[hybrid DFT (HSE06)] vacancy on the Ga site near the interface of HfO2 and GaN (0001), GaN side of interface 2, the N-face (000-1) of GaN facing HfO2, 1.6 Å in, 4 N neighbours (remark: one site in one model; the defect moves or rebonds away from this site; this method missed its lab check): Fermi contact coupling of 14N at the atom carrying the most spin, charge state +4 = 53.2 MHz
[hybrid DFT (HSE06)] an O vacancy with added NH near the interface of amorphous HfO2 on amorphous Al2O3, 0.1 Å into the amorphous Al2O3 from interface 1 (remark: one site in one model; the passivant doesn't stay bonded at the defect; this method missed its lab check): Fermi contact coupling of 14N at the atom carrying the most spin, charge state +5 = 44.8 MHz
[hybrid DFT (HSE06)] interstitial H near the interface of Si3N4 on GaN(1-100), 0.8 Å into the amorphous Si3N4 from interface 2, bonded to 1 N at charge +1, bonded to 1 Ga + 1 Si at charge -1 (remark: one site in one model; this method missed its lab check): Fermi contact coupling of 14N at the atom carrying the most spin, charge state 0 = 24.8 MHz
[hybrid DFT (HSE06)] gallium vacancy near the heterointerface of pseudomorphic Al0.5Ga0.5N grown on GaN(0001), 3.5 Å deep in Al0.5Ga0.5N, from interface 2 (N-polar (000-1) GaN against Al0.5Ga0.5N), 4-fold N coordinated (remark: one site in one model; this method missed its lab check): Fermi contact coupling of 14N at the atom carrying the most spin, charge state -2 = 32.0 MHz
[hybrid DFT (HSE06)] B-for-Si substitution near the SiO2/Si3N4 interface, z = 0.8 Å into a-SiO2 (z = 0 at interface 2), bonding neighbors: 1 N, 3 O (remark: one site in one model; this method missed its lab check): Fermi contact coupling of 14N at the atom carrying the most spin, charge state 0 = 26.7 MHz
[hybrid DFT (HSE06)] an O vacancy with added N near the interface of amorphous HfO2 on amorphous In3GaZn2O8, 0.5 Å into the amorphous In3GaZn2O8 from interface 2 (remark: one site in one model; this method missed its lab check): Fermi contact coupling of 14N at the atom carrying the most spin, charge state +4 = 47.8 MHz